{"formula": "Hf3C2S", "sg": "P63/mmc", "xc": "the bands' velocities (r2SCAN, with PBEsol's spin-orbit correction)", "plasma frequency (r2SCAN, with any SOC correction) [eV]": 3.02}
{"formula": "HoNi2B", "sg": "P6422", "xc": "DFT-r2SCAN", "r2SCAN plasma frequency [eV]": 2.01, "electrical resistivity of a square nanowire 8 nm wide at room temperature (r2SCAN) [μΩ-cm]": 57.4, "phonon-limited electrical resistivity at 77 K from the Ziman formula [μΩ-cm]": 8.71, "Drude mean free time of electrons at room temperature from the r2SCAN functional [fs]": 21.2, "r2SCAN phonon-limited TCR at room temperature [% per K]": 0.386, "resistivity anisotropy ρ_max/ρ_min (r2SCAN)": 1.86}
{"formula": "double perovskite Sr2GdRuO6", "xc": "Boltzmann equation in r2SCAN", "remark": "without scattering by spins", "highest-to-lowest directional ratio of lattice thermal conductivity κ_l at room temperature obtained by solving the BTE with r2SCAN force constants": 1.20, "κ_lat along the lowest-conductivity axis (T = 300 K, BTE, r²SCAN) [W m⁻¹ K⁻¹]": 2.81, "orientationally averaged κ_lat at room temperature from r2SCAN [W m⁻¹ K⁻¹]": 3.02}
{"formula": "Ba2Bi2O5", "sg": "P21/c", "xc": "r2SCAN+rVV10", "bulk elastic modulus [GPa]": 56}
{"formula": "CuCdAlTe3", "sg": "Cm", "xc": "a thermal average over PBEsol's bands (fitted to HSE06's, with spin-orbit coupling)", "electron conductivity mass m*_c from the HSE06 band structure [m0]": 0.149}
{"formula": "Ti3PtN", "sg": "R-3c", "xc": "r2SCAN+rVV10, for the best-conducting or the mean polarisation", "remark": "above a zero of ε1 at 0.41 eV that is too damped to count", "energy ħω_pl of the lowest plasma resonance (highest-conductivity or mean polarisation) [eV]": 13.78}
{"formula": "K3V3O8", "sg": "P-3m1", "xc": "DFT-HSE06", "calculated min. direct gap [eV]": 2.78}
{"formula": "SrIn2Se4", "sg": "Fddd", "xc": "DFT-HSE06", "calculated min. direct gap [eV]": 2.55}
{"formula": "Na2Mg3F8", "sg": "C2/m", "xc": "DFT-HSE06", "calculated min. direct gap [eV]": 9.25}
{"formula": "VTe(001)", "sg": "P4/nmm", "xc": "r2SCAN+rVV10", "surface formation energy [J m⁻²]": 0.18}
{"formula": "AuCu3-type ScIn3", "sg": "Pm-3m", "xc": "DFT-r2SCAN", "bulk elastic modulus [GPa]": 65}
{"formula": "Sm6WO12", "sg": "R-3", "xc": "DFT-r2SCAN", "formation energy from the elements [eV atom⁻¹]": -3.53, "observed": "Sm6WO12 (phase not stated): formation enthalpy = -6508.6 kJ/mol"}
{"formula": "CdCN2", "sg": "R-3m", "case": "gap: own, wavelength: 589, thickness: 500", "xc": "r2SCAN+rVV10 with independent particles and r2SCAN+rVV10's gap, at long wavelengths", "independent-particle refractive index in the long-wavelength limit": 2.12, "long-wavelength birefringence in the independent-particle approximation": 0.757}
{"formula": "Ti3SnN", "sg": "Pm-3m", "xc": "DFT-r2SCAN", "formation energy from the elements [eV atom⁻¹]": -0.98}
{"formula": "Ti9SnO20(010)", "sg": "C2/m", "xc": "DFT-r2SCAN", "surface formation energy [J m⁻²]": 0.66}
{"formula": "Ti2CN", "sg": "R-3m", "xc": "DFT-PBEsol", "electrical resistivity at 300 K [μΩ-cm]": 11.8}